First-principles data

Task: estimate the transition-state theory on optB88-vdW//r2SCAN+rVV10 result for the reaction [C3H5O]* + MoCl5 → Cl* + [C3H5O]MoCl4 at a full inhibitor layer of acetone (bound by acetone → C3H5O* + ½ H2; 4.7 per nm²) on clean (110) surface of tungsten (1.48 nm² supercell, gas pressure 10 Pa) (remark: not checked against measurements; each molecule is taken to wait as the bound ion; from a constrained structure, not a true saddle; the adsorbed precursor is ionized, so this holds only at about one per cell; the top may be a constrained point on the way into the layer; with estimated vibrations).
Answer: log10 of the site-normalised net rate (s⁻¹) at 250 °C, parallel reactions not considered -2.0, log10 of the site-normalised net rate (s⁻¹) at 400 °C, parallel reactions not considered 0.5 and log10 of the site-normalised net rate (s⁻¹) at 550 °C, parallel reactions not considered 0.3

Task: estimate the transition-state theory on optB88-vdW//r2SCAN+rVV10 result for the reaction [C4H10O2Si]H* + Ru(EtCp)2 → [C4H10O2Si]Ru(EtCp)* + EtCpH (Ru(EtCp)2 = bis(ethylcyclopentadienyl)ruthenium) at a full inhibitor layer of butyltrihydroxysilane (bound by Si(nBu)(OH)3 + H* → SiC4H11O2* + H2O; 2.8 per nm²), less one molecule per cell, on amorphous SiO2 with 4.1 OH per nm² (1.45 nm² cell, gas at 10 Pa) (remark: not checked against measurements; an unconfirmed saddle; one patch of a glass that a learned potential made; the separated products may be too high; the slab has a lower form; with estimated vibrations).
Answer: log10 of the site-normalised net rate (s⁻¹) at 150 °C, parallel reactions not considered -14.1, log10 of the site-normalised net rate (s⁻¹) at 250 °C, parallel reactions not considered -10.3 and log10 of the site-normalised net rate (s⁻¹) at 350 °C, parallel reactions not considered -9.0

Q: What does transition-state theory on optB88-vdW//r2SCAN+rVV10 give for the reaction Hf(NEtMe)4 → C12H31HfN4* + H* (by C-H scission; Hf(NEtMe)4 = tetrakis(ethylmethylamido)hafnium) on clean (100) surface of copper (1.01 nm² supercell, gas pressure 10 Pa) (remark: r2SCAN+rVV10 missed its lab check on sticking probabilities; assumes that the H is carried off; crowded by its periodic images)?
A: The log10 of the site-normalised net rate (s⁻¹) at 150 °C, parallel reactions not considered is 2.6, the log10 of the site-normalised net rate (s⁻¹) at 250 °C, parallel reactions not considered is 2.9, the log10 of the site-normalised net rate (s⁻¹) at 350 °C, parallel reactions not considered is 1.7 and the log10 of the site-normalised net rate (s⁻¹) at 450 °C, parallel reactions not considered is 0.8.

Q: What does transition-state theory on rev-vdW-DF2//r2SCAN+rVV10 give for the reaction Ru(tmm)(CO)3 → RuC7H6O3* (in which the surface's O-H bond parts; Ru(tmm)(CO)3 = tricarbonyl(trimethylenemethane)ruthenium) at a full inhibitor layer of (dimethylamino)trimethylsilane (bound by SiMe3(NMe2) + H* → SiC3H9* + C2H7N; 3.1 per nm²), less one molecule per cell, on hydroxylated (-111) surface of monoclinic HfO2 with terminal and bridging OH coverages of 2.3 and 2.3 nm⁻², respectively (1.31 nm² supercell, gas pressure 10 Pa) (remark: not checked against measurements; the product can fall back, so it assumes a further step that takes 1 s; the reference layer relaxed to a lower form; with estimated vibrations)?
A: The log10 of the site-normalised net rate (s⁻¹) at 150 °C, parallel reactions not considered is -14.9, the log10 of the site-normalised net rate (s⁻¹) at 250 °C, parallel reactions not considered is -15.0 and the log10 of the site-normalised net rate (s⁻¹) at 350 °C, parallel reactions not considered is -15.0.

Q: What does transition-state theory on r2SCAN+rVV10 give for the reaction [C2HN3]H* + RuO4 → [C2HN3]ORuO2(OH)* at a full inhibitor layer of 1,2,4-triazole (bound by triazole → C2H2N3* + ½ H2; 5.6 per nm²) on bare (100) face of TiN (1.78 nm² supercell, gas pressure 10 Pa) (remark: not checked against measurements; with estimated vibrations)?
A: The log10 of the site-normalised net rate (s⁻¹) at 250 °C, parallel reactions not considered is -10.1 and the log10 of the site-normalised net rate (s⁻¹) at 350 °C, parallel reactions not considered is -8.5.

Task: estimate the transition-state theory on r2SCAN+rVV10 result for the reaction [C2H6N]* + Ru(EtCp)2 → EtCp* + [C2H6N]Ru(EtCp) (Ru(EtCp)2 = bis(ethylcyclopentadienyl)ruthenium) at a full inhibitor layer of (dimethylamino)trimethylsilane (bound by SiMe3(NMe2) → SiC3H9* + C2H6N*; 1.1 per nm²) on (2×2) oxygen-covered Ru(0001) surface (¼ ML in threefold hcp sites) (1.76 nm² supercell, gas pressure 10 Pa) (remark: not checked against measurements; a lower path may exist; a structure isn't fully relaxed; from a constrained structure, not a true saddle; with estimated vibrations).
Answer: log10 of the site-normalised net rate (s⁻¹) at 150 °C, parallel reactions not considered -31.7, log10 of the site-normalised net rate (s⁻¹) at 250 °C, parallel reactions not considered -25.0 and log10 of the site-normalised net rate (s⁻¹) at 350 °C, parallel reactions not considered -20.5